Compound; Symmetry; Theory; Bulk modulus B [GPa]
Ni3(PO4)2·8H2O; C2/m, #12; r2SCAN+U+rVV10; 58